Benchmark for A-phase VO2 (P4/ncc)

Formation energy. Measurements give -717.56 kJ/mol, or -2.479 eV/atom (formation enthalpy, A (low-temperature), 298 K). Calculations give -2.45 eV/atom with r2SCAN+U.